With r2SCAN meta-GGA, we obtain for Lu₂TaNbO₈ [P2, monoclinic] (remark: doubtful: it includes the strain energy of another functional's geometry) an energy of mixing from LuTaO4 and LuNbO4 in the P2/c structure of 5.794 meV/atom.